Calculated properties

Within DFT-HSE06, La on Hf's site next to Zr on Hf's site in monoclinic HfO2 (P21/c) (charge +1, spin 1, about C1 symmetry, nucleus: O with 1 Zr at 2.05 Å, 1 Hf at 2.22 Å, 1 O at 2.29 Å and 1 La at 2.34 Å, with the most spin) is found to have a ¹⁷O HFC principal value Aii (lowest in magnitude) of 7.66 MHz, a ¹⁷O A-tensor eigenvalue of intermediate magnitude of 7.82 MHz, a principal component of A(¹⁷O) with the largest absolute value of -111 MHz and a core correction A1c to the ¹⁷O Fermi-contact hyperfine coupling of 34.1 MHz.

Within DFT-HSE06, Bi on Al's site in alpha-Al2O3 (R-3c) (charge -1, spin 1/2, about C3 symmetry, nucleus: O with 4 Al at 1.88 to 2.00 Å, 2.95 Å from the atom with the most spin, mean of 3 alike) is found to have a ¹⁷O HFC principal value Aii (lowest in magnitude) of -48.8 MHz, a ¹⁷O A-tensor eigenvalue of intermediate magnitude of -48.9 MHz, a principal component of A(¹⁷O) with the largest absolute value of -64.8 MHz and a core correction A1c to the ¹⁷O Fermi-contact hyperfine coupling of 3.33 MHz.

Within DFT-HSE06, a complex of chlorine incorporated on the oxygen sublattice and nitrogen incorporated on the oxygen sublattice in monoclinic zirconium(IV) oxide (charge +3, spin 1/2, on the O site with 3 Zr at a mean 2.09 Å and the O site with 3 Zr at a mean 2.09 Å, about C1 symmetry, nucleus: O with 1 N at 1.37 Å and 3 Zr at 2.26 to 2.29 Å, 1.37 Å from the atom with the most spin) is found to have a ¹⁷O HFC principal value Aii (lowest in magnitude) of 8.57 MHz, a ¹⁷O A-tensor eigenvalue of intermediate magnitude of 12.3 MHz, a principal component of A(¹⁷O) with the largest absolute value of -62.0 MHz and a core correction A1c to the ¹⁷O Fermi-contact hyperfine coupling of 18.2 MHz.

Within DFT-HSE06, a complex of hafnium incorporated on the silicon sublattice and tin incorporated on the silicon sublattice in low quartz (silicon(IV) oxide) (charge +1, spin 1/2, about C1 symmetry, nucleus: O with 1 Sn at 2.01 Å and 1 Hf at 2.28 Å, with the most spin) is found to have a ¹⁷O HFC principal value Aii (lowest in magnitude) of 86.7 MHz, a ¹⁷O A-tensor eigenvalue of intermediate magnitude of 92.7 MHz, a principal component of A(¹⁷O) with the largest absolute value of -312 MHz and a core correction A1c to the ¹⁷O Fermi-contact hyperfine coupling of 116 MHz.

A complex of nitrogen incorporated on the oxygen sublattice and hydrogen at an interstitial site in rocksalt magnesium monoxide (charge -1, spin 1/2, about Cs symmetry, nucleus: O with 1 H at 1.98 Å and 6 Mg at 2.05 to 2.19 Å, 1.98 Å from the atom with the most spin) was studied in DFT-HSE06 (remark: this charge is never the stable one), where its ¹⁷O HFC principal value Aii (lowest in magnitude) equals -54.7 MHz, its ¹⁷O A-tensor eigenvalue of intermediate magnitude equals -54.7 MHz, its principal component of A(¹⁷O) with the largest absolute value equals -101 MHz and its core correction A1c to the ¹⁷O Fermi-contact hyperfine coupling equals 11.8 MHz.